Computed values

Crystal & Case & Theory & Result \\
\hline
vapor-phase conversion of ScBr$_{3}$ and TiCl$_{4}$ into ScBr$_{2}$Cl and TiBrCl$_{3}$ by exchange of ligands & - & ωB97X-D3(BJ) & bond length r(Sc–Br) (reactant 1, reacting bond) 2.41 Å; MBO(Sc–Br) for the reacting bond in the first reactant 1.12; Hirshfeld partial charge on the Sc atom of the first reactant 0.59 e; r(Ti-Cl) for the reacting bond of reactant 2 2.16 Å; MBO of the reacting Ti–Cl bond in reactant 2 1.20; Hirshfeld charge of the titanium atom in the second reactant 0.42 e \\
vapor-phase conversion of ScBr$_{3}$ and BCl$_{3}$ into ScBr$_{2}$Cl and BBrCl$_{2}$ by exchange of ligands & - & ωB97X-D3(BJ) & bond length r(Sc–Br) (reactant 1, reacting bond) 2.41 Å; MBO(Sc–Br) for the reacting bond in the first reactant 1.12; Hirshfeld partial charge on the Sc atom of the first reactant 0.59 e; r(B-Cl) for the reacting bond of reactant 2 1.74 Å; MBO of the reacting B–Cl bond in reactant 2 1.33; Hirshfeld charge of the boron atom in the second reactant 0.16 e \\
pre-reaction complex of the gas-phase ligand exchange ScBr$_{3}$ + Ga(CH$_{3}$)$_{3}$ → Sc(CH$_{3}$)Br$_{2}$ + Ga(CH$_{3}$)$_{2}$Br & singlet & ωB97X-D3(BJ) & length of the Sc–Br bond that is cleaved in the reaction 2.43 Å; Mayer bond order of the Sc–Br bond broken in the reaction 1.07; length of the Ga–C bond that is cleaved in the reaction 2.02 Å; Mayer bond order of the Ga–C bond broken in the reaction 0.86; Sc-C bond distance (bond that forms during the reaction) 2.41 Å; Mayer bond index of the Sc-C bond that the reaction creates 0.48 \\